Simulation summary

tricobalt tetraselenide(100) surface (C2/c) by r2SCAN meta-GGA => ionization energy 5.7 eV
Mo2SiO6 (P21/c) by r2SCAN meta-GGA => density 5.40 g/cm³, energy above competing phases 130 meV/atom, cohesive energy 5.95 eV/atom